Crystal	Case	Theory	Remark	Result
an isolated pair of neutral O and Sr atoms	lowest electronic state found, spin-unrestricted	scalar-relativistic r2SCAN	-	excess of α over β electrons at an interatomic distance of 0.15 Å 2; excess of α over β electrons at an interatomic distance of 0.2 Å 2; excess of α over β electrons at an interatomic distance of 0.25 Å 2; excess of α over β electrons at an interatomic distance of 0.3 Å 2; excess of α over β electrons at an interatomic distance of 0.35 Å 2; excess of α over β electrons at an interatomic distance of 0.4 Å 0.00
isolated neutral I–W atom pair	lowest electronic state found, spin-unrestricted	scalar-relativistic r2SCAN	-	excess of α over β electrons at an interatomic distance of 0.4 Å 1; excess of α over β electrons at an interatomic distance of 0.6 Å 1; excess of α over β electrons at an interatomic distance of 0.7 Å 1; excess of α over β electrons at an interatomic distance of 0.8 Å 1; excess of α over β electrons at an interatomic distance of 0.9 Å 1; excess of α over β electrons at an interatomic distance of 1 Å 1
isolated neutral Si–Ca atom pair	lowest electronic state found, spin-unrestricted	scalar-relativistic r2SCAN	-	excess of α over β electrons at an interatomic distance of 1.6 Å 0.00; excess of α over β electrons at an interatomic distance of 1.8 Å 0.00; excess of α over β electrons at an interatomic distance of 2 Å 2
isolated neutral S–Tc atom pair	lowest electronic state found, spin-unrestricted	scalar-relativistic PBE0	unlike r2SCAN's	excess of α over β electrons at an interatomic distance of 1.6 Å 1
an isolated pair of neutral Ga and Ru atoms	lowest electronic state found, spin-unrestricted	scalar-relativistic r2SCAN	-	excess of α over β electrons at an interatomic distance of 0.7 Å 1; excess of α over β electrons at an interatomic distance of 0.8 Å 1; excess of α over β electrons at an interatomic distance of 0.9 Å 1; excess of α over β electrons at an interatomic distance of 1 Å 1; excess of α over β electrons at an interatomic distance of 1.1 Å 1; excess of α over β electrons at an interatomic distance of 1.2 Å 1
isolated neutral Fe–Cu atom pair	lowest electronic state found, spin-unrestricted	scalar-relativistic r2SCAN	spin-contaminated, so the true ground state's may differ	excess of α over β electrons at an interatomic distance of 0.5 Å 1
an isolated pair of neutral C and Hf atoms	lowest electronic state found, spin-unrestricted	scalar-relativistic r2SCAN	-	excess of α over β electrons at an interatomic distance of 1.6 Å 2
an isolated pair of neutral Zr and Nb atoms	lowest electronic state found, spin-unrestricted	scalar-relativistic MP2	less sure, as one determinant describes the pair poorly; unlike r2SCAN's	excess of α over β electrons at an interatomic distance of 2 Å 1